Calculated properties

DFT-r2SCAN gives MgIr2Sn2 in Pmmn a bulk modulus B_0 of 141 GPa. PET-MAD-S 1.6 (machine-learned potential) predicts that Nb4PbC2 in R-3m (remark: doubtful: the cell is unstable against strain in DFT) has a bulk modulus B_0 of 157 GPa.